r2SCAN gives titanium nitride in Fm3̄m, #225 (under uniaxial compression along [110], all other stress components relaxed) (remark: past the first instability in r2SCAN) a volume change (at 26% compressive strain) of -11.3 %, a volume change (at 26.5% compressive strain) of -11.2 %, a volume change (at 27% compressive strain) of -10.7 % and a volume change (at 28% compressive strain) of -10.6 %.